compound, system, method, remark, KIE (k_H/k_D) of the forward reaction at 125 °C, KIE (k_H/k_D) of the forward reaction at 400 °C, k_H/k_D for the reverse reaction at 125 °C, k_H/k_D for the reverse reaction at 400 °C
near-interface O vacancy in the Al-doped HfO₂/SiO₂/Si(001) gate stack, "2.3 Å into the amorphous SiO2 from interface 2, the first interface of SiO2 with HfO2, total charge 0, reaction: Si-Si + H2 → Si-H + H-Si", r2SCAN + harmonic transition-state theory, one path at one site in one model; only H's modes are counted; no tunnelling; not checked against measurements, 1.8, 1.9, 2.7, 1.9
a Si dangling bond (backed by three Si) near the interface of SiO2 on Si0.75Ge0.25(001) strained to Si, "0.8 Å into the Si0.75Ge0.25 from interface 2, total charge 0, reaction: Si-H + NH3 → Si-NH2 + H2", r2SCAN + harmonic transition-state theory, one path at one site in one model; only H's modes are counted; no tunnelling; not checked against measurements, 5.0, 2.8, 2.4, 2.1
O vacancy near the amorphous Al₂O₃/amorphous SiO₂ interface, "0.9 Å into the amorphous SiO2 from interface 1, total charge 0, reaction: Si-Si + HF → Si-F + H-Si", r2SCAN + harmonic transition-state theory, one path at one site in one model; only H's modes are counted; no tunnelling; not checked against measurements, 3.8, 2.4, 2.6, 1.9
oxygen vacancy near the Al₂O₃/GaN(0001) interface, "1.1 Å into the amorphous Al2O3 from interface 2, the N face, (000-1), of GaN against Al2O3, total charge +2, reaction: among the atoms of H in the O vacancy + H on a nearby anion, a step that breaks N-H, Al-H, Al-O, Al-H and Al-O and forms N-Al, Al-H, Al-H and O-H", r2SCAN + harmonic transition-state theory, one path at one site in one model; a more direct path may be much lower; only H's modes are counted; no tunnelling; not checked against measurements, 3.1, 2.1, 3.3, 2.2